First-principles data

vdW-DF-cx gives Mn8N in Fm-3m (remark: doubtful) a formation energy per atom of -0.2 eV per atom.
r²SCAN predicts that Sc6Al2O in Fm-3m has a formation energy per atom of -1.0 eV per atom.
HSE06 gives MoCu3RuNi3 intermetallic in No. 8 (remark: doubtful: it includes the strain energy of another functional's geometry) a formation energy per atom of 0.2 eV per atom.
PBEsol predicts that BaLuP2O8 in No. 164 has a formation energy per atom of -2.7 eV per atom.